At the rev-vdW-DF2 level, the formation of Ta(NH2)Br3* and HBr* from Ta(NH2)Br4* and H* on the nitrogen-terminated (10-11) facet of ε-TaN (remark: a reactant or product has no intact minimum) shows a length of the breaking Ta-Br bond in the transition state of 4.05 Å, a d(Br–H) at the transition state for the incipient bond of 1.48 Å, a magnitude of the imaginary frequency at the transition state in the rigid-slab approximation of 105 cm⁻¹ and a net charge on the adsorbate at the saddle point (Bader partitioning) of -0.51 e.
According to rev-vdW-DF2, the elementary step TaBr5(ads) + Si(ads) → TaBr4(ads) + SiBr(ads) on the Si-terminated (10-12) surface of TaSi2 (remark: the barrier may be far too high, as the path may not begin at the reactant's lowest pose) has a length of the breaking Ta-Br bond in the transition state of 2.85 Å, a d(Br–Si) at the transition state for the incipient bond of 2.72 Å, a magnitude of the imaginary frequency at the transition state in the rigid-slab approximation of 37 cm⁻¹, a net charge on the adsorbate at the saddle point (Bader partitioning) of -0.65 e and a zero-point vibrational energy correction to the forward reaction barrier of -0.01 eV.